{"compound": "MgO", "space_group": "Fm3̄m", "system": "pair made of the H interstitial and substitutional Ga on the Mg site, charge -1, spin 1/2, about C3v symmetry, nucleus: Mg with 6 O at 2.01 to 2.12 Å, 4.29 Å from the atom with the most spin, mean of 3 alike", "method": "DD-PBE0 on HSE06 geometries", "remark": "this charge is never the stable one; the isotropic part lacks core polarization", "A_iso(²⁵Mg) [MHz]": -6.73, "anisotropic ²⁵Mg hyperfine coupling constant b (A∥ = a + 2b) [MHz]": -0.41}
{"compound": "monoclinic O₂Zr", "system": "pair made of substitutional Ti on the Zr site and substitutional Mg on the Zr site, charge -1, spin 1/2, about C1 symmetry, nucleus: Mg with 6 O at 2.10 to 2.27 Å, part of the defect, 2.17 Å from the atom with the most spin", "method": "HSE", "remark": "this charge is never the stable one; the isotropic part lacks core polarization", "A_iso(²⁵Mg) [MHz]": 2.23, "anisotropic ²⁵Mg hyperfine coupling constant b (A∥ = a + 2b) [MHz]": -0.26}
{"compound": "HfO₄Zr", "space_group": "Pc", "system": "pair made of substitutional N on the O site and substitutional Mg on the Hf site, polar orthorhombic phase, Hf and Zr in alternate (001) planes, charge +2, spin 1/2, on the O site with 2 Hf and 1 Zr at a mean 2.11 Å, about C1 symmetry, nucleus: Mg with 6 O at 1.93 to 2.33 Å and 1 N at 2.30 Å, part of the defect, 2.3 Å from the atom with the most spin", "method": "PBEsol on HSE06 geometries", "remark": "the isotropic part lacks core polarization", "A_iso(²⁵Mg) [MHz]": 0.57, "anisotropic ²⁵Mg hyperfine coupling constant b (A∥ = a + 2b) [MHz]": 0.20}
{"compound": "wurtzite OZn", "space_group": "P6₃mc", "system": "pair made of substitutional Mg on the Zn site and substitutional Cu on the Zn site, charge 0, spin 1/2, about C1 symmetry, nucleus: Mg with 4 O at 1.95 to 1.97 Å, part of the defect, 3.24 Å from the atom with the most spin", "method": "PBEsol on HSE06 geometries", "remark": "the isotropic part lacks core polarization", "A_iso(²⁵Mg) [MHz]": 0.31, "anisotropic ²⁵Mg hyperfine coupling constant b (A∥ = a + 2b) [MHz]": -0.11}